DFT results

the first transition state in the aqueous cleavage of the Ge-Ge bond of Ge(OH)3-GeH3 (a cluster model of germanium) by NH2O⁻ (3 further explicit waters, etchant at 1 mol/L, associative path; at this point: Ge-O forms) was studied in ωB97M-V/SMD//B3LYP-D4, where its Wiberg bond order between the central Ge and the leaving Ge equals 0.91, its intrinsic atomic orbital partial charge on the central germanium atom equals 1.33 e, its leaving Ge atom charge (IAO) equals 0.25 e and its Wiberg bond order (WBO) of the forming germanium–oxygen bond equals 0.10.
Within ωB97M-V/SMD//B3LYP-D4, the transition state in the aqueous cleavage of the Ge-Ge bond of GeH2(GeH3)-GeH3 (a cluster model of germanium) by HF (1 further explicit water, etchant at 1 mol/L, direct path with no adduct; at this point: Ge-F forms, Ge-Ge breaks and H transfer) is found to have a Wiberg bond order between the central Ge and the leaving Ge of 0.40, an intrinsic atomic orbital partial charge on the central germanium atom of 0.39 e, a leaving Ge atom charge (IAO) of 0.50 e and a Wiberg bond order (WBO) of the forming germanium–fluorine bond of 0.06.
Within ωB97M-V/SMD//B3LYP-D4, the transition state in the aqueous oxidation of the Ge-Ge bond of GeH3-GeH3 (a cluster model of germanium) by peracetic acid (3 further explicit waters, etchant at 1 mol/L, one-step oxidation; at this point: 2 Ge-O bonds form, Ge-Ge breaks, O-O breaks and H transfer) (remark: probably too high, as this functional overestimates saddles with a long O-O bond) is found to have a Wiberg bond order between the central Ge and the leaving Ge of 0.70, an intrinsic atomic orbital partial charge on the central germanium atom of 0.37 e, a leaving Ge atom charge (IAO) of 0.36 e and a Wiberg bond order (WBO) of the forming germanium–oxygen bond of 0.23.
the first transition state in the aqueous cleavage of the Ge-Ge bond of GeH2(GeH3)-GeH3 (a cluster model of germanium) by water (4 further explicit waters, in pure water, direct path with no adduct; at this point: Ge-O forms, Ge-Ge breaks and 2 H transfers) was studied in ωB97M-V/SMD//B3LYP-D4, where its Wiberg bond order between the central Ge and the leaving Ge equals 0.35, its intrinsic atomic orbital partial charge on the central germanium atom equals 0.55 e, its leaving Ge atom charge (IAO) equals -0.28 e and its Wiberg bond order (WBO) of the forming germanium–oxygen bond equals 0.52.
Within ωB97M-V/SMD//B3LYP-D4, the second transition state in the aqueous oxidation of the Ge-Ge bond of Ge(OH)3-GeH3 (a cluster model of germanium) by H2O2 with HF (3 further explicit waters, etchant at 1 mol/L, its parts already together, multistep oxidation; at this point: Ge-O forms, O-O breaks and 3 H transfers) is found to have a Wiberg bond order between the central Ge and the leaving Ge of 0.10, an intrinsic atomic orbital partial charge on the central germanium atom of 0.97 e, a leaving Ge atom charge (IAO) of 0.77 e and a Wiberg bond order (WBO) of the forming germanium–oxygen bond of 0.31.